compound & case & functional & remark & result \\
\hline
O-site Cl in amorphous In-Zn mixed oxide ([In]:[Zn] = 1:1) & at an O site originally bonded to Zn at 1.97 Å, In at 2.17 Å, In at 2.17 Å, In at 2.22 Å, Fermi level at the conduction band minimum, against ½Cl2 and ½O2 & HSE06 (relaxed in HSE06) & a learned potential made the glass; not checked against measurements; one site in one model & formation energy at charge +1 1.33 eV \\
CHCN adsorbed on Si-terminated CoSi2(111) & - & r2SCAN+rVV10//rev-vdW-DF2 & the same calculation in rev-vdW-DF2 missed its lab check & formation energy referenced to gas-phase CH4, NH3 and H2 3.78 eV \\